DFT results

| crystal | space group | theory | remark | E_mix (ref. MoPt and WPt, both Pmma) [meV per atom] |
|---|---|---|---|---|
| MoWPt₂ | C2/m | TPSS | doubtful: it includes the strain energy of another functional's geometry | -3.370 |